formula & system & method & bond order (Wiberg) of the Hf–O linkage to the departing fragment & IAO net charge q(Hf) of the central atom [e] & IAO charge on the leaving O [e] \\
\hline
transition state in the aqueous cleavage of the Hf-O bond of Hf(OH)2F-OHf(OH)3 (a cluster model of HfO2) by water & 3 further explicit waters, in pure water, hydrolysis; at this point: Hf-O breaks & ωB97M-V/SMD//B3LYP-D4 & 0.08 & 1.80 & -0.85 \\